Y6P5As (C2/m), neutral Ar interstitial, 36-atom cell, from the pure elements by SCAN+rVV10 (remark: doubtful: it includes the strain energy of another functional's geometry) → E_f 6.4 eV
Sc3Cu2Zn (P-3m1), neutral vacant scandium site (next to 4 Cu and 4 Zn), relative to the pure elements, supercell of 36 atoms by r²SCAN → E_f 2.3 eV
MnRh5Cu2 (I4/mmm), neutral rhodium-on-manganese antisite, relative to the pure elements, supercell of 32 atoms by PBEsol (remark: doubtful: it relaxed to a cell whose proportions differ from the given one's by over 8%) → E_f 0.5 eV
InGa3Al2As6 (P1), neutral lithium at an interstitial site, relative to the pure elements, supercell of 36 atoms by HSE06 (remark: doubtful: it includes the strain energy of another functional's geometry) → E_f 0.7 eV